Computed values

[HSE06+D3] C₄H₅BrN₂O (P1̄, no. 2), -1% (001) biaxial strain: maximum distance from C to its first-shell neighbors = 1.472 angstrom
[HSE06+D3] C₅H₃I₂N (Fmm2, no. 42), ε_[100] = +1.5%, uniaxial: maximum distance from C to its first-shell neighbors = 1.386 angstrom, average lateral strain = -0.121 %
[r2SCAN] Sn₄Ge₁₀SiC (P1, no. 1), -1.5% (001) biaxial strain: maximum distance from C to its first-shell neighbors = 2.261 angstrom, (001) out-of-plane strain = 1.060 %
[r2SCAN] Mn5FeC2 (Pmn21), at 2 GPa: maximum distance from C to its first-shell neighbors = 2.000 angstrom, ΔV/V0 = -0.578 %
[r2SCAN] Hf₅ZrC₂P₂ (Amm2, no. 38), +3% (100) biaxial strain: maximum distance from C to its first-shell neighbors = 2.347 angstrom, (100) out-of-plane strain = -1.882 %
[r2SCAN] LaZn₂GeC (Cmcm, no. 63): maximum distance from C to its first-shell neighbors = 1.965 angstrom
[r2SCAN+rVV10] Si₂C₃ (Imm2, no. 44): maximum distance from C to its first-shell neighbors = 1.795 angstrom
[r2SCAN] post-aragonite calcium carbonate, under 6 GPa: maximum distance from C to its first-shell neighbors = 1.297 angstrom, ΔV/V0 = -6.693 %
[HSE06+D3] C₁₄H₂₄Si₂ (C2/m, no. 12), under 1.5 GPa: maximum distance from C to its first-shell neighbors = 1.216 angstrom, ΔV/V0 = -10.23 %
[HSE06+D3] C₂N₂Te₂ (P2₁2₁2₁, no. 19), under 2 GPa: maximum distance from C to its first-shell neighbors = 1.160 angstrom, ΔV/V0 = -13.73 %
[r2SCAN] Mo2Cr2C3 (C2/m), +1.5% uniaxial strain along [010]: maximum distance from C to its first-shell neighbors = 2.192 angstrom, average lateral strain = -0.397 %
[HSE06+D3] carbon dioxide (Pnma, no. 62), under 0.5 GPa: maximum distance from C to its first-shell neighbors = 1.162 angstrom, ΔV/V0 = -5.748 %